DFT results

RbTlEr4Ta2W4O24 [P-1] by DFT-r2SCAN → formation energy from the elements -2.90 eV per atom
TiMo3N4 [Fmm2, orthorhombic] by DFT-r2SCAN → formation energy from the elements -0.86 eV per atom
Fe2CoP6 [P2/m] by DFT-r2SCAN → formation energy from the elements -0.45 eV per atom
ordered CdAs0.5P0.5 [P212121, orthorhombic] by DFT-r2SCAN → formation energy from the elements -0.14 eV per atom
V3B4 [Immm, orthorhombic] by DFT-r2SCAN → formation energy from the elements -0.88 eV per atom; vs measured: formation enthalpy = -486.6 kJ/mol (298 K)
vanadia [P4/n, tetragonal] by r²SCAN+U → formation energy from the elements -2.30 eV per atom; vs measured: V2O5 (Pmmn): formation enthalpy = -373 kcal/mol (298 K)
KPt2O3 [R-3m] by optB86b-vdW → formation energy from the elements -0.83 eV per atom
PaGeTe [I4/mmm, tetragonal] by r²SCAN+rVV10 → formation energy from the elements -0.85 eV per atom
CsRb3Ir4Ta4O24 [Pmm2, orthorhombic] by DFT-r2SCAN → formation energy from the elements -1.91 eV per atom
SrSbO3 [R-3] by HSEsol → formation energy from the elements -2.09 eV per atom
type-II clathrate silicon [Fd-3m, cubic] by DFT-r2SCAN → formation energy from the elements 0.08 eV per atom
KLiSn2Te3 [P4/nmm, tetragonal] by r²SCANh → formation energy from the elements -0.66 eV per atom
NaIn5Te6 [P-3m1] by r²SCAN+rVV10 → formation energy from the elements -0.51 eV per atom
Lu5CN4 [I4/m, tetragonal] by DFT-r2SCAN → formation energy from the elements -1.68 eV per atom
WAl2C2O [R3m, rhombohedral] by DFT-r2SCAN → formation energy from the elements -0.53 eV per atom
NaSiB6 [Cmce, orthorhombic] by r²SCAN+rVV10 → formation energy from the elements -0.10 eV per atom